Ir(CH2CHCH2)3 adsorbed on Ir(100) | rev-vdW-DF2 | d_min(C–Ir), adsorbate C to surface Ir: 2.13 Å | longest iridium-carbon bond length in the adsorbate: 2.45 Å | largest C-C bond length inside the adsorbate: 1.50 Å | Ir–H bond length in the adsorbate: 1.95 Å | C–H bond length in the adsorbate: 1.16 Å